Calculated properties

Calculations on trigonal ScIn3Al2N6 in P3m1, no. 156 (+1.5% [0001] uniaxial strain) with PET-OMAD-S (machine-learned potential) yield an elastic strain energy of 2.048 meV atom⁻¹ and an applied uniaxial stress (σ > 0 for tension) of 3.223 GPa.
With PET-OMAD-S (machine-learned potential), we obtain for hexagonal ScRuP in P-62m, no. 189 ((0001)-plane biaxial strain: -1%) an elastic strain energy of 2.681 meV atom⁻¹ and an average in-plane normal stress (+ tensile, − compressive) of -3.043 GPa.
With EAM (force field), we obtain for orthorhombic W3Re in Immm, no. 71 (+4.5% strain along the [001] axis, no transverse cell relaxation) an elastic strain energy of 50.00 meV atom⁻¹ and an applied uniaxial stress (σ > 0 for tension) of 23.81 GPa.
With CHGNet 0.3.0+D3(BJ) (machine-learned potential), we obtain for monoclinic WMoSe4 in C2/m, no. 12 (-1.5% [010] uniaxial strain) an elastic strain energy of 1.617 meV atom⁻¹ and an applied uniaxial stress (σ > 0 for tension) of -1.762 GPa.
Calculations on TiNbC2 in P4/mmm (+4.5% biaxial strain in the (001) plane, other dimensions held) with SevenNet-l3i5 (machine-learned potential) yield an elastic strain energy of 88.47 meV atom⁻¹ and an average in-plane normal stress (+ tensile, − compressive) of 25.89 GPa.
With MACE-MPA-0 (machine-learned potential), we obtain for trigonal Al3NPAs in P3m1, no. 156 (-0.75% [0001] uniaxial strain) an elastic strain energy of 0.540 meV atom⁻¹ and an applied uniaxial stress (σ > 0 for tension) of -1.274 GPa.
With Stillinger-Weber (force field), we obtain for Zn2Cd4SeTe5 in Pmm2 (+0.8% biaxial strain in the (010) plane) an elastic strain energy of 1.065 meV atom⁻¹ and an average in-plane normal stress (+ tensile, − compressive) of 0.685 GPa.
With PET-MAD-S 1.6 (machine-learned potential), we obtain for orthorhombic CdZn2O3 in Imm2, no. 44 ((001)-plane biaxial strain: +3%) an elastic strain energy of 4.059 meV atom⁻¹ and an average in-plane normal stress (+ tensile, − compressive) of 1.540 GPa.
With GFN1-xTB (tight binding), we obtain for monoclinic Ga3AlP3As in Cm, no. 8 ((010)-plane biaxial strain: -1.5%) an elastic strain energy of 4.264 meV atom⁻¹ and an average in-plane normal stress (+ tensile, − compressive) of -2.082 GPa.
Calculations on fluorite-type CoSi2 (-1.5% [110] uniaxial strain) with MACE-MPA-0 (machine-learned potential) yield an elastic strain energy of 1.766 meV atom⁻¹ and an applied uniaxial stress (σ > 0 for tension) of -2.823 GPa.
With rev-vdW-DF2, we obtain for monoclinic Ge4SSe2Te in Pm, no. 6 ((001)-plane biaxial strain: -2%) an elastic strain energy of 6.123 meV atom⁻¹ and an average in-plane normal stress (+ tensile, − compressive) of -2.012 GPa.
Calculations on tetragonal Sr3HfTiO7 in I4mm, no. 107 ((001)-plane biaxial strain: -1.2%) with r2SCAN yield an elastic strain energy of 4.424 meV atom⁻¹ and an average in-plane normal stress (+ tensile, − compressive) of -4.156 GPa.